Simulation summary

La3MoN5 (space group I4/mcm), (101) surface, ending in half a plane of N over La; DFT-r2SCAN; surface formation energy: 0.89 J/m2
Zr6CuTe2 (space group P-62m), (11-20) surface, ending in 2 Zr over CuTe2; DFT-r2SCAN; vacuum work function: 2.98 eV